PBEsol+DMFT gives CoLi7 in Fm-3m (remark: not the ground state) a largest persistent d-electron local moment in the paramagnet of 1.446 Bohr magnetons, a largest unscreened (instantaneous) d-shell local moment of 1.748 Bohr magnetons and a quasiparticle mass enhancement factor m*/mb of 4.610.
PBEsol+DMFT predicts that cobalt monogermanide (CoGe) in P63/mmc (started as P63/mmc) has a largest persistent d-electron local moment in the paramagnet of 0.124 Bohr magnetons, a largest unscreened (instantaneous) d-shell local moment of 1.368 Bohr magnetons and a quasiparticle mass enhancement factor m*/mb of 1.318.